Simulation summary

1. Y2Ti2Co15(10-11) slab [#166]: r2SCAN work function 3.7 eV
2. La2InO2(001) slab [#139]: PBEsol work function 3.6 eV
3. Ta2Cr2C3(001) slab [#12]: r2SCAN work function 4.0 eV
4. Y4TlS2(012) slab [#63]: r2SCAN+rVV10 work function 3.7 eV
5. Zr3TaN4 [R-3m], (01-18) surface: r2SCAN work function 2.4 eV
6. Sc2Co5GaB2(110) slab [#127]: r2SCAN work function 4.1 eV
7. Zr5CuBi3 [P63/mcm], (0001) surface: PBEsol work function 3.5 eV
8. GaHf6N3(20-1) slab [#11]: r2SCAN work function 4.2 eV
9. L12-ordered Pt3Cu(211) slab: r2SCAN+rVV10 work function 5.4 eV
10. Pr2HoSi2 [P4/mbm], (310) surface: r2SCAN work function 3.3 eV
11. Mg2RhIn5(130) slab [#63]: r2SCAN work function 3.9 eV
12. BaAu(001) slab [#62]: r2SCAN work function 2.3 eV
13. Y3TlN(110) slab [#221]: r2SCAN work function 2.8 eV
14. Gd2Os [Fm-3m], (110) surface: r2SCAN+rVV10 work function 3.0 eV
15. Y2Rh3Ge(01-15) slab [#166]: r2SCAN work function 3.6 eV
16. Ca3Ni4Ge4(103) slab [#71], spin-unpolarized: r2SCAN work function 3.3 eV